{"formula": "amorphous InGaZnO4 of low density (5.53 g/cm³)", "case": "O atom (bonded to 1 In, 1 Ga and 1 Zn; 1.94 Å from the defect) at interstitial H (charge -1; as a hydroxyl; nearest metals Ga at 2.4 Å, In at 2.8 Å, In at 2.8 Å, Ga at 2.9 Å and Zn at 2.9 Å)", "xc": "r2SCAN meta-GGA", "remark": "not checked against measurements; a learned potential made the glass; it may ionize in a larger cell; metals trap two of the electrons, and in HSE06 such forms are almost never as stable as charge +1; includes a lasting rearrangement of the glass; without the cell's charged background, about 0.2 eV higher per unit of positive charge; with the core hole its sign may differ", "initial-state contribution to the O 1s binding energy shift from the average over O atoms in the defect-free film [eV]": 0.40, "initial-state contribution to the O 1s binding energy shift, referenced to the same atom with no defect present [eV]": 0.15}